Computed values

compound, space group, system, method, remark, PAW-sphere p spin population of the atom [electrons]
α-quartz SiO2, P3221, "B on Si's site next to C on Si's site, charge 0, spin 1/2, about C1 symmetry, nucleus: O with 2 Si at 1.60 to 1.62 Å, 2.55 Å from the atom with the most spin", HSE06 hybrid DFT, -, 0.022
alpha-aluminum oxide, "R-3c, #167", "O-O pair (O_{i}–O_{i}), charge +2, spin 1, about C1 symmetry, nucleus: O with 1 O at 1.38 Å and 2 Al at 1.84 to 1.85 Å, part of the defect, 2.07 Å from the atom with the most spin", HSE06 hybrid DFT, -, 0.188
hexagonal gallium nitride, -, "O-vacancy pair (O_{N}–V_{Ga}), charge +1, spin 3/2, about Cs symmetry, nucleus: N with 4 Ga at 1.94 to 1.96 Å, 2.98 Å from the atom with the most spin, mean of 2 alike", HSE06 hybrid DFT, a state with opposed spins is lower; the ground state is unsure, 0.032
monoclinic IGZO, "P2/m, #10", "vacancy-H pair (V_{In}–H_{i}), Ga and Zn ordered in rows, charge -1, spin 1/2, on the In site with 6 O at a mean 2.19 Å, about Cs symmetry, nucleus: O with 1 Zn at 2.02 Å and 2 In at 2.22 to 2.23 Å, with the most spin", HSE06 hybrid DFT, -, 0.721
m-hafnia, -, "Au atom occupying a Hf lattice site (Au_{Hf}), charge 0, spin 1/2, about C1 symmetry, nucleus: O with 3 Hf at 2.06 to 2.16 Å and 1 O at 2.36 Å, 2.36 Å from the atom with the most spin", HSE06 hybrid DFT, this charge is never the stable one, 0.155
wurtzite ZnO, P63mc, "Si on Zn's site next to a vacancy of Zn, charge +2, spin 1, about Cs symmetry, nucleus: O with 3 Zn at 2.00 to 2.01 Å, with the most spin, mean of 2 alike", HSE06 hybrid DFT, -, 0.683
m-zirconium dioxide, -, "Ti atom occupying a Zr lattice site (Ti_{Zr}), charge +2, spin 1, about C1 symmetry, nucleus: O with 1 Ti at 2.11 Å and 2 Zr at 2.27 to 2.33 Å, with the most spin", HSE06 hybrid DFT, "a lower, rearranged state exists", 0.681
β-gallium(III) oxide, "C2/m, #12", "Fe atom occupying a Ga lattice site (Fe_{Ga}), charge 0, spin 5/2, on the Ga site with 6 O at a mean 2.00 Å, about Cs symmetry, nucleus: O with 3 Ga at 1.86 to 2.07 Å and 1 Fe at 2.12 Å, 2.12 Å from the atom with the most spin, mean of 2 alike", HSE06 hybrid DFT, -, 0.056
bixbyite indium(III) oxide, -, "Cr atom occupying an In lattice site (Cr_{In}), charge 0, spin 3/2, on the In site with 6 O at a mean 2.18 Å, about S6 symmetry, nucleus: O with 1 Cr at 2.05 Å and 3 In at 2.16 to 2.23 Å, 2.05 Å from the atom with the most spin, mean of 6 alike", HSE06 hybrid DFT, -, -0.015
wurtzite AlN, P63mc, "N on Al's site, charge -3, spin 1/2, about C1 symmetry, nucleus: N with 4 Al at 1.80 to 2.10 Å, 2.83 Å from the atom with the most spin", HSE06 hybrid DFT, -, 0.012
sinoite (disilicon dinitride oxide), -, "B-vacancy pair (B_{Si}–V_{N}), charge -1, spin 1/2, about C1 symmetry, nucleus: O with 1 B at 1.42 Å and 1 Si at 1.62 Å, 1.42 Å from the atom with the most spin", HSE06 hybrid DFT, this charge is never the stable one, 0.017
beta-silicon nitride, -, "As atom occupying a N lattice site (As_{N}), charge -3, spin 1/2, on the N site with 3 Si at a mean 1.74 Å, about C1 symmetry, nucleus: N with 3 Si at 1.70 to 1.82 Å, 4.11 Å from the atom with the most spin", HSE06 hybrid DFT, this charge is never the stable one, 0.027
rutile TiO2, P42/mnm, "vacancy of Ti, charge -3, spin 1/2, about C1 symmetry, nucleus: O with 2 Ti at 1.98 to 1.99 Å, with the most spin", HSE06 hybrid DFT, this charge is never the stable one, 0.696
HfZrO4, Pc, "interstitial N, polar orthorhombic phase, Hf and Zr in alternate (001) planes, charge +2, spin 1/2, about C1 symmetry, nucleus: N with 2 O at 1.31 to 1.37 Å, 1 Zr at 2.16 Å and 1 Hf at 2.37 Å, part of the defect and with the most spin", HSE06 hybrid DFT, -, 0.428
α-quartz germania, -, "Ge vacancy (V_{Ge}), charge -3, spin 1/2, about C1 symmetry, nucleus: O with 2 Ge at 1.74 to 1.75 Å, 2.95 Å from the atom with the most spin", HSE06 hybrid DFT, this charge is never the stable one, 0.009
cubic yttria, "Ia-3, #206", "N atom occupying an O lattice site (N_{O}), charge 0, spin 1/2, about C1 symmetry, nucleus: O with 4 Y at 2.22 to 2.34 Å, 4.6 Å from the atom with the most spin", HSE06 hybrid DFT, -, 0.013